DFT results

[r2SCAN] Ag3Pd3InSb in Imm2, no. 44: mean separation ⟨d⟩ between palladium and its 10 closest neighbors = 2.881 angstrom